Sc2TiGe in Cmcm, No. 63, constrained to the TiNb2Ge lattice | AM05 | magnetic moment: 0.42 μB/atom